{"compound": "(100) Sc2InN3 surface", "space_group": "P4/nmm", "system": "thickness t = 4.8 Å", "method": "DFT (PBEsol)", "surface energy [J/m²]": 2.7}
{"compound": "Mg2CuAl", "space_group": "P4mm", "system": "Zn substituting for Mg (next to 1 Al, 4 Cu and 8 Mg), 1 in 16", "method": "DFT (PBEsol)", "DOS near EF (about ±0.4 eV) [states/eV per atom]": 0.350}
{"compound": "HfZrSnS6", "space_group": "R3", "system": "two-dimensional (2D) nanosheet, 2-layer-thick film", "method": "HSE12", "E_vac − E_CBM [eV]": 5.6}
{"compound": "BaSnF6 (barium hexafluorostannate)", "space_group": "R-3m", "method": "HSE06 hybrid DFT", "a [Å]": 7.557, "length of lattice vector c [Å]": 7.490, "theoretical density [g/cm^3]": 4.976, "average nearest-neighbor distance [Å]": 2.079, "mean interatomic distance between barium and its 12 nearest neighbouring atoms [Å]": 2.888}
{"compound": "NbW3S7Se", "space_group": "P3m1", "method": "rev-vdW-DF2", "DOS near EF (about ±0.4 eV) [states/eV per atom]": 0.217}
{"compound": "TaNi3", "system": "(0001) film, about 13 Å thick", "method": "HSE12", "DOS near EF (about ±0.2 eV) [states/eV per atom]": 0.273}
{"compound": "chalcopyrite silver indium disulfide", "system": "oxygen substitutional on sulfur, on 1 of 16 sublattice sites", "method": "r2SCAN+D4", "calculated max. energy gap near EF [eV]": 0.747, "calculated electronic gap between occupied and empty levels [eV]": 0.747, "observed": "undoped AgInS2 (chalcopyrite, I-42d): band gap = 1.91 eV (300 K, direct, unpolarised light, photoconductivity)"}
{"compound": "Sc4AsSb3", "space_group": "Cmmm", "system": "Se substituting for As, 1 in 4", "method": "r2SCAN meta-GGA", "a [Å]": 8.195, "lattice constant b [Å]": 11.57, "length of lattice vector c [Å]": 4.083, "average distance from the dopant site to its 6 nearest neighbors [Å]": 2.878, "change in cell volume per atom [%]": 0.096}